Calculated properties

compound  symmetry  case  method  result
MgTiN2  I4_1/amd  -  r2SCAN  volume 9.7 Å³/atom
AgIn4GaSe8  P-42m  -  G0W0 with spin-orbit coupling  calculated band gap 1.47 eV
(001)-oriented CaVP2O7 surface  P-1  -  HSE06, as a correction to r²SCAN+U  ionisation energy by HSE06 5.41 eV; electron affinity by HSE06 1.18 eV
V5Si4  P4_12_12  -  PBEsol  density 5.23 g/cm³; energy above competing phases 95 meV/atom; states at Fermi level 0.93 per eV per atom
Pd3Au2  C2/m  -  r2SCAN  volume 16.0 Å³/atom
(001)-oriented Mg2NbN3 surface  Cmcm  -  r²SCAN+rVV10  surface energy 1.14 J/m2
Ba3AsP2  P-62m  -  DD-r²SCANH with spin-orbit coupling  calculated band gap 1.48 eV
Sc2Zr  C2/m  (401) surface  r2SCAN  work function 3.18 eV